Simulation summary

formula; symmetry; functional; average distance from As to its 2 nearest neighbors [Å]
triclinic Hg4As5P3; P1, no. 1; DFT (r2SCAN); 2.364